Computed values

Q: What does HSE06 give for CaCu3Sn4O12 (Im-3)?
A: The relative weight of the four-phonon channel in the scattering of phonons that carry heat, from HSE06-based Boltzmann transport at 300 K is 15.9 %.

Q: What does r²SCAN give for Dy6Ni2Ge (Immm) (no spin)?
A: The Fermi-level density of states is 0.859 per eV per atom.